Simulation summary

Within r2SCAN, monoclinic AuRhSe4 (P2/m) is found to have an onset of interband transitions of 0.74 eV, an absorptance averaged over the solar spectrum in the opaque limit of 53 %, a light transmittance τ_v of a 10 nm layer of 23 %, a width of the energy range where the principal components of Re ε differ in sign of 0.00 eV and an average interband dielectric loss factor ε″ over the 800–2500 nm band of 7.2.